Simulation summary

Calculations on VI2 (space group P-3m1) with PBE+D3(BJ) yield an elastic constant C33 of 25.27 GPa, an elastic constant C44 of 8.07 GPa, a largest on-site spin moment of 2.627 Bohr magnetons and a Voigt-Reuss-Hill Poisson ratio ν_VRH of 0.255.
With MACE-MPA-0 (machine-learned potential), we obtain for Zn2STe (space group R3m) an atomic volume of 24.7 A^3/atom.
Calculations on MoRhIr2 (space group P3m1) (cell parameters taken from MoRhCo2) with LDA (VWN) yield an average DOS within approximately ±0.2 eV of the Fermi level of 0.731 states/eV per atom and an average Fermi velocity of 5.362 10⁵ m/s.
Calculations on Sr2TiMoO6 (space group P4/mmm) with HSE06 yield a calculated bandgap energy of 0.00 eV.
Calculations on SnWO5 (space group Pmc2_1) with PBEsol (remark: without LO-TO splitting) yield a highest-frequency Γ mode without LO–TO splitting of 1017 cm-1.
With PBEsol, we obtain for Ga3PSb2 (space group P3m1) (uniaxial strain ε = +1% along [11-20]) an average transverse strain of -0.249 %.
With HSE06@PBE, we obtain for LiGeTaO5 (space group C2/c) (+2.4% uniaxial strain along [010], other dimensions held) a calculated smallest direct gap of 5.756 eV.
Calculations on wurtzite ZnO (space group P63mc) (-1.5% biaxial strain in the (0001) plane) with PBEsol yield a unit-cell parameter a of 3.183 Å, a lattice parameter c of 5.294 Å, a theoretical density of 5.818 g/cm^3, a mean nearest-neighbor separation of 1.960 Å, a shortest Zn–X distance (X in the first shell) of 1.960 Å and a largest Zn–ligand distance in the first coordination shell of 1.964 Å. When unstrained ZnO (P63mc) is measured, the density is 5.61 g/cm³ (bulk). When unstrained ZnO (wurtzite, P63mc) is measured, a = 3.249, c = 5.207 Å (300 K).